DFT results

With PBE0-D3(BJ), we obtain for the gas-phase reaction InEt2(hmds) + H2O → InEt2(OH) + SiMe3(NHSiMe3) (hmds: bis(trimethylsilyl)amido) (remark: not checked against measurements) a reaction enthalpy at 298 K of 3.3 kJ/mol and a reaction entropy at 298 K and 1 bar of 52 J/(mol K).